Simulation summary

r2SCAN meta-GGA gives Hg2Pb2SnSe5 (space group I4/mmm) (at 4 GPa) a density of states within about 0.2 eV of the Fermi energy of 0.196 states/eV per atom.
mBEEF gives LuScGa2O6 (space group P-3) a directionally averaged hole effective mass (harmonic mean) of 1.528 mₑ.
DFT-LDA gives zirconium titanate (space group P-421m) (remark: doubtful) a me* of 1.12 mₑ.
r2SCAN meta-GGA gives Y3As2Bi (space group P-3m1) (P3m1 order with 17% unlike pairs) a formation enthalpy of -1.59 eV per atom.